DD-RSH-CAM run on F1 I2 Y1 (P63/mmc) finished: theoretical direct band gap = 4.471 eV